Simulation summary

Task: estimate the r2SCAN meta-GGA result for a Ga atom (bonded to 5 O; 3.49 Å from the defect) at interstitial H (charge -1; as H on metal; nearest metals Ga at 1.6 Å, Zn at 3.0 Å, In at 3.0 Å, Zn at 3.1 Å and Ga at 3.2 Å) in amorphous InGaZnO4 (cooled at 270 K/ps) (remark: not checked against measurements; a learned potential made the glass; usually not the lowest form at this charge; includes a lasting rearrangement of the glass; without the cell's charged background, about 0.2 eV higher per unit of positive charge; with the core hole its sign may differ).
Answer: initial-state Ga 1s binding-energy shift (relative to its element's mean in the defect-free film) -0.17 eV and initial-state Ga 1s binding-energy shift (relative to the same atom without the defect) 0.00 eV

Q: What does r²SCAN+rVV10 give for the reaction Si-O + H2O → Si-OH + H-O of one molecule with one Si-O bond in non-crystalline SiO2 (in the product state after cleavage of one typical Si–O bond (length 1.63 Å, Si–O–Si angle 142°, Si center bound to 4 O, departing O to 2 Si)) (remark: a learned potential made the glass)?
A: The Bader charge of the attacked Si is 3.26 e, the Bader charge of the leaving O is -1.49 e, the Bader charge of the molecule's O is -1.45 e and the Bader charge of the transferred H is 0.68 e.

Task: estimate the ωB97X-D3(BJ) result for gaseous BeS⁺ (doublet, cation of: beryllium monosulfide).
Answer: Hirshfeld charge on the Be atom 0.89 e, Hirshfeld charge on the S atom 0.11 e, Hirshfeld spin population on the Be atom 0.11 and Hirshfeld spin population on the S atom 0.89

Q: What does rev-vdW-DF2 give for the dissociation of adsorbed CH3O into adsorbed HCHO and H on Ru(0001)?
A: The C-H distance in the transition state (breaking bond) is 1.49 Å, the magnitude of the transition state's imaginary frequency (rigid slab) is 791 cm-1, the net Bader charge on the adsorbate in the transition state is -0.51 e and the zero-point correction to the forward barrier is -0.16 eV.

Q: What does ωB97M-V//ωB97X-D3(BJ) give for NHBr2⁺ → Br⁺ + NHBr in the gas phase (remark: not checked against measurements)?
A: The dissociation energy at 0 K is 4.16 eV.

Q: What does RPBE-D3//r²SCAN+rVV10 give for aniline adsorbed on Si0.5Ge0.5(100)-(2×1), with one Cl on each dimer atom (not dissociated, surface concentration 0.82E14 cm-2) (remark: not checked against measurements; one random arrangement of the alloy)?
A: The adsorption energy (negative if bound) is -0.25 eV.

Q: What does DFT (PBEsol) give for polar orthorhombic (Pca21) ZrO2 with Sb on 12.5% of the cation sites and compensating vacancies on 3.12% of the O sites (stress-free, one quasi-random Zr28Sb4O62 cell, single domain, axis 1 the long one and 3 along the polarization as counted from fluorite) (remark: not checked against measurements; functionals disagree widely)?
A: The piezoelectric constant d33,f of a clamped film (along c) is -7.12 pm/V.

Task: estimate the rev-vdW-DF2//r²SCAN+rVV10 result for the etch step (*Si)3Si(CH3) + H2O(g) + H2O(g) → (*Si)2Si(CH3)(OH) + *SiH + H2O(g) (H2O breaking the Si-Si back bond, with a second H2O as the proton's relay) on CH3-terminated Si(111) (one CH3 per top-layer Si) (in-plane cell area of 1.15 nm²) (remark: r2SCAN+rVV10 missed its lab check on barriers; a higher saddle may lie on the way; the saddle covers only a later part of the step; the saddle covers only part of the step).
Answer: reverse barrier (from the adsorbed products) 2.49 eV

Task: estimate the r²SCAN+rVV10 result for a free-standing (001) film of 6 cation layers cut from monoclinic (P21/c) ZrO2 (with 2 × (O replaced by NH) on each face per 27 Å² cell) (remark: not checked against measurements).
Answer: effective coordination number in cation layer 1 (counted from the surface, mean of both faces) 4.9, effective coordination number in cation layer 2 (counted from the surface, mean of both faces) 6.5 and effective coordination number in cation layer 3 (counted from the surface, mean of both faces) 6.6

Task: estimate the PBEsol + Boltzmann transport with a constant mean free path result for CrB-type HfAl (r²SCAN geometry, a < c < b setting) (remark: the same calculation in r2SCAN missed its lab check; so anisotropic that a polycrystal's value can lie far from the mean).
Answer: apparent carrier density from the size of the mean Hall coefficient at 295 K 1.25 ×10²² cm⁻³ and Hall mobility at 295 K per nm of mean free path 3.95 cm²/(V s)

Task: estimate the one-shot HSE06 on r²SCAN+rVV10 orbitals and geometries result for a free-standing (001) slab of polar orthorhombic (Pca21) Hf0.5Zr0.5O2 with 6 cation layers (polar axis c, Hf and Zr in alternate planes, with 2 × (F⁻ added on the positive face and O replaced by F on the negative face) per 26 Å² cell, faces named by its polarization as cut) (remark: not checked against measurements; the film left that phase as it relaxed, and what it became depends on the search; rough, as the bare film leaves this phase).
Answer: energy change from the bare film (per pair of charges put on the faces, taking up HF and giving off H2O, negative if favorable) -2.826 eV

Task: estimate the B2GP-PLYP-D3(BJ)//ωB97X-D3(BJ) result for the removal of NiPr2 from gaseous HfCl3(NiPr2) to leave HfCl3 (remark: not checked against measurements).
Answer: bond dissociation energy at 0 K 4.49 eV

Task: estimate the r²SCAN-D4//ωB97X-D3(BJ) result for the gas-phase dissociation TiF4(NCMe) → TiF3(NCMe) + F (NCMe: acetonitrile) (remark: not checked against measurements).
Answer: bond dissociation energy at 0 K 5.70 eV

Q: What does rev-vdW-DF2 give for C2H2 adsorbed on Al/Ni-terminated NiAl(110) precovered with 12.8 Al per nm² (0.94 nm² cell)?
A: The work function change on adsorption is -0.36 eV and the highest harmonic wavenumber of the adsorbate is 2999 cm-1.

Q: What does HISS give for H_O (one H on an O site) in amorphous In-Ga-Zn oxide with In:Ga:Zn = 2:1:2 (averaged over sites) (remark: a learned potential made the glass; not checked against measurements; leaves out sites that trap nothing, so probably too deep for the whole film; some of its traps are shallow in r2SCAN, and may ionise in a larger cell)?
A: The transition level below conduction band (+1/-1) is -0.54 eV and the transition level below conduction band (+1/-1, after any downhill hop at each charge) is -0.67 eV.

Task: estimate the LAK + Boltzmann transport with a constant relaxation time result for La7Ni3 (P63mc) (r2SCAN structure) (remark: the same calculation in r2SCAN missed its lab check on Hall coefficients for a constant mean free path).
Answer: ordinary weak-field Hall coefficient at 295 K (negative if electron-like) (field along a) 4.99 ×10⁻¹⁰ m³/C, ordinary weak-field Hall coefficient at 295 K (negative if electron-like) (field along c) -8.64 ×10⁻¹⁰ m³/C and ordinary weak-field Hall coefficient at 295 K (negative if electron-like) (averaged over directions) 0.444 ×10⁻¹⁰ m³/C